According to r²SCAN+rVV10 with HSE06 band edges, Ti in an interstitial position in antimonselite (antimony selenide) (remark: a lower state may be missing; a charge may not be stable; such peaks were too low in GaN) has an emission peak energy for radiative hole capture in charge state +3 of 0.52 eV.
At the DFT (r2SCAN) level, a Zn atom (bonded to 4 O; 3.25 Å from the defect) at an O vacancy (charge +2; the missing O was bonded to 3 In and 1 Zn; nearest metals In at 2.2 Å, Zn at 2.4 Å, In at 2.4 Å, In at 2.5 Å and Zn at 2.8 Å) in amorphous In-Ga-Zn oxide (In:Ga:Zn = 2:1:3) (remark: not checked against measurements; a learned potential made the glass; without the cell's charged background, about 0.2 eV higher per unit of positive charge; with the core hole its sign may differ) shows an initial-state chemical shift of the Zn 1s binding energy from its mean in the defect-free film of 0.18 eV and an initial-state zinc 1s core-electron binding energy minus that of the same atom without the defect of 0.31 eV.
According to DFT-PBEsol, Ar randomly substituted for Cu in cubic copper (Fm-3m, #225) (N_defects/N_sites = 5.8/100) (remark: the lattice partly rebuilt itself on relaxing; a cell changed shape, which a film might not allow) has a d_min(Ar–Ar) of 2.70 Å, a closest Ar···Cu contact of 2.39 Å and a d_min(Cu–Cu) of 2.28 Å.
At the HSE06-D3(BJ)//r²SCAN+rVV10 level, the ligand transfer F* + AlCl(CH3)2 → Cl* + AlF(CH3)2, which hands Cl to a top Hf atom (originally bonded to 5 F and 3 O; already with 1 Cl in place of as many F) on fluorinated monoclinic HfO2(-111), with 18.3 F per nm² (1.31 nm² cell) (remark: not checked against measurements; the ligand ends on another atom; the starting surface has a lower form; the surface is metastable, as it has a lower form) shows a reaction energy from the most stable bound state found to the separated products of 2.03 eV.